DFT results

Formula  Space group  Method  Formation energy [eV/atom]
CuSr2O4  I4/mmm  SevenNet-0 (machine-learned potential)  -1.83